Simulation summary

Compound; System; Functional; Remark; Thermochemical threshold at 0 K [eV]
the gas-phase dissociative ionization e⁻ + GaMe2(OAc) → GaMe2⁺ + OAc + 2 e⁻; -; PBE0-D3(BJ)//ωB97X-D3(BJ); not checked against measurements; 10.70
the gas-phase dissociative ionization e⁻ + Mn(OH)(CO)3 → Mn(OH)(CO)2⁺ + CO + 2 e⁻; -; r2SCAN-D4//ωB97X-D3(BJ); not checked against measurements; 9.16
gas-phase dissociative ionization e⁻ + MoO2(OiPr) → MoO(OiPr)⁺ + O + 2 e⁻; -; ωB97M-V//ωB97X-D3(BJ); not checked against measurements; 13.66
F-loss channel forming GaH⁻ in DEA to gaseous GaHF; -; r2SCAN-D4//ωB97X-D3(BJ); not checked against measurements; 3.96
gas-phase dissociative ionization e⁻ + CuCl(SMe2) → Cu(SMe2) + Cl⁺ + 2 e⁻; -; ωB97M-V//ωB97X-D3(BJ); not checked against measurements; 17.99
gas-phase dissociative ionization e⁻ + Si(vinyl)Cl2 → SiCl2 + C2H3⁺ + 2 e⁻; -; ωB97M-V//ωB97X-D3(BJ); not checked against measurements; 10.69
the gas-phase ion-pair formation e⁻ + LaBr3 → LaBr2⁺ + Br⁻ + e⁻; -; ωB97M-V//ωB97X-D3(BJ); not checked against measurements; 7.35
gas-phase dissociative electron attachment e⁻ + Ta(NtBu)H2 → TaH2⁻ + NtBu; -; ωB97M-V//ωB97X-D3(BJ); "not checked against measurements; a ground state's spin is unsure"; 5.39
gas-phase ion-pair formation e⁻ + SiMe(OH)3 → SiMe(OH)2⁺ + OH⁻ + e⁻; -; PBE0-D3(BJ)//ωB97X-D3(BJ); not checked against measurements; 10.38
gas-phase electron–BCl₂(O₂CH) collision process yielding the BCl(O₂CH)⁺ fragment ion, a neutral Cl atom and 2 free electrons; -; PBE0-D3(BJ)//ωB97X-D3(BJ); not checked against measurements; 11.91
gas-phase dissociative electron attachment e⁻ + Htriaz → triaz + H⁻; parent molecule: 1,3-diisopropyltriazene, triaz: the neutral radical of the 1,3-diisopropyltriazenido ligand; PBE0-D3(BJ)//ωB97X-D3(BJ); not checked against measurements; 3.11
gas-phase ion-pair formation e⁻ + Si(NHSiMe3) → Si⁻ + NHSiMe3⁺ (rearranged) + e⁻; -; ωB97M-V//ωB97X-D3(BJ); not checked against measurements; 8.94
gas-phase dissociative electron attachment e⁻ + InCl(OiPr) → In(OiPr)⁻ + Cl; -; CCSD(T)//ωB97X-D3(BJ); not checked against measurements; 1.75
gas-phase dissociative ionization e⁻ + SbEt3 → SbEt2⁺ + C2H5 + 2 e⁻; -; ωB97M-V//ωB97X-D3(BJ); not checked against measurements; 9.60
the gas-phase dissociative electron attachment e⁻ + BMe(OMe)2 → BMe(OMe) + OCH3⁻; -; CCSD(T)//ωB97X-D3(BJ); not checked against measurements; 4.25
gas-phase reaction e + TaF → F⁺ + Ta + 2e; -; B2GP-PLYP-D3(BJ)//ωB97X-D3(BJ); "not checked against measurements; includes a large, rough spin-orbit shift; spin-contaminated; an atom's spin-orbit lowering may be too small"; 23.24
loss of Cl⁻ from InClBr₂ on gas-phase electron attachment to leave neutral InBr₂; -; ωB97M-V//ωB97X-D3(BJ); not checked against measurements; 0.08
gas-phase dissociative ionization e⁻ + AlCl2(OEt) → AlCl2⁺ + OEt + 2 e⁻; -; CCSD(T)//ωB97X-D3(BJ); "not checked against measurements; a structure keeps a stray imaginary mode"; 12.75
the gas-phase dissociative electron attachment e⁻ + CuCl(C2Me2) → Cu(C2Me2)⁻ (as loosely held pieces) + Cl; C2Me2: 2-butyne; B2GP-PLYP-D3(BJ)//ωB97X-D3(BJ); not checked against measurements; 4.31
loss of H⁻ from SeH(SH) on gas-phase electron attachment to leave neutral Se(SH); -; ωB97M-V//ωB97X-D3(BJ); not checked against measurements; 2.07
the gas-phase dissociative ionization e⁻ + Mo(C4H6)(CO)2 → Mo(C4H6)(CO) + CO⁺ + 2 e⁻; ligand: butadiene; r2SCAN-D4//ωB97X-D3(BJ); not checked against measurements; 16.00
the gas-phase dissociative ionization e⁻ + InMe(OEt) → In(OEt) + CH3⁺ + 2 e⁻; -; ωB97M-V//ωB97X-D3(BJ); not checked against measurements; 10.40
electron-impact ion-pair formation from gas-phase GeH₃(NCO) giving GeH₂(NCO)⁺ and H⁻; -; CCSD(T)//ωB97X-D3(BJ); not checked against measurements; 10.63
gas-phase electron-impact dissociative ionization e + Co(CO)(NO)(PH₃) → Co(CO)(PH₃)⁺ + NO + 2e; -; r2SCAN-D4//ωB97X-D3(BJ); not checked against measurements; 8.95